At the r2SCAN meta-GGA level, Ti at the Σ13 (31-40) symmetric tilt grain boundary about [0001] in hcp Ru (one solute atom per 0.83 nm²) (remark: this method missed its lab check) shows a solute binding energy at the most stable site relative to a substitutional site in bulk Ru, negative if bound of -0.81 eV.